- FeGaI6 (Cm), at 0.5 GPa: r2SCAN+D3(BJ) volume 41 Å³/atom
- Mg2Cd2TeSe3 (Fmm2): HSE06 hybrid DFT volume 29 Å³/atom